HSE06 gives MgCdZn$_2$O$_4$ [No. 111] a calculated largest E$_g$ near the Fermi energy of 2.414 eV and a calculated energy gap between occupied and unoccupied states of 2.414 eV.
HSE06 gives Nb$_2$Rh$_5$Pt$_5$ [No. 12] a density of electronic states g(E) within roughly 0.4 eV on either side of the Fermi level of 0.605 states/eV per atom.
r2SCAN predicts that BeOsSi [I4mm] has a calculated band gap E$_g$ of 0.67 eV.
PBEsol+D3(BJ) predicts that the (100) surface of Al6P5Sb [C2] (11.8 Å film) (remark: doubtful: it includes the strain energy of another functional's geometry) has a surface energy per unit area of 1.22 J/m².
PBEsol predicts that Pd6Pt2ZnCd3 [I4mm] has a bulk modulus K of 173 GPa.
MACE-MPA-0 (machine-learned potential) predicts that a neutral missing Sn atom (site 3 of 4) in AuCu$_7$Sn$_8$ [No. 164] (48-atom simulation cell, with respect to the elemental phases) has a defect formation energy of 1.45 eV.
r2SCAN predicts that As substituting for S (site 4 of 4) in RbIn5S8 [C2/m] (1 in 16) has a net spin magnetic moment per cell of 1 μB and a largest local spin magnetic moment μ$_{spin}$ of 0.380 μB.
PBEsol predicts that Pu$_2$Rh$_2$In(100) [No. 127] (7.4 Å thick film) has a surface energy per unit area of 1.49 J/m².
rev-vdW-DF2 gives a 2D form of GeSb$_2$Te$_4$ [No. 160] (1 monolayer) (remark: doubtful) an ionization energy of 5.30 eV.
OFR2 predicts that W substituting for V (site 1 of 2) in TaV3Mo4 [Pmmm] (1 in 12) has a density of electronic states g(E) within roughly 0.4 eV on either side of the Fermi level of 0.793 states/eV per atom.
HSE06 gives CuSiO$_3$ [No. 11] (remark: not the ground state) a calculated energy gap between occupied and unoccupied states of 3.850 eV and a largest local spin magnetic moment μ$_{spin}$ of 0.752 μB.
MACE-MPA-0 (machine-learned potential) gives Ca6Mg2O [Fm-3m] (remark: without LO-TO splitting) a top zone-centre optical mode of 239 cm-1.